crystal & symmetry & functional & remark & electron effective mass [mₑ] \\
\hline
Al1 Ir1 Li1 Ta1 & F-43m & DFT-PBEsol & - & 0.32 \\
Br1 I5 K1 Na2 Y1 & P1 & DFT-PBEsol & - & 2.06 \\
MgAg2GeS4 & I-4 & DFT-PBEsol & - & 0.17 \\
ZrSn2S3Se3 & R3 & rVV10 & doubtful & 0.59 \\
Ba2MgSeO6 & Fm-3m & DFT-PBEsol & - & 0.28 \\
SnGe3S8 & P-4 & MVS & - & 0.90 \\
ordered Sr0.5Ca1.5MgSe3 & C2 & DFT-r2SCAN & doubtful & 0.41 \\
Cs2 Ge2 O3 & R-3m & DFT (LDA) & - & 0.31 \\
F4 Pb1 Sr1 & R-3m & DFT-r2SCAN & - & 0.60 \\
ordered Mg0.6Zn0.4O & R-3m & WC & - & 0.29 \\
Zn5STe4 & I-4m2 & DFT-r2SCAN & - & 0.13 \\
Br5 I1 Na2 Pt1 & P1 & r2SCAN+D3(BJ) & doubtful & 1.46 \\